We ran PBEsol on Al5CaNiPd(100) (Imm2) (film 9.8 angstroms in thickness) and found that its surface energy is 1.44 J/m2. We ran r²SCAN on Nb11W(001) (Immm) (film 4.9 angstroms in thickness) and found that its surface energy is 2.36 J/m2.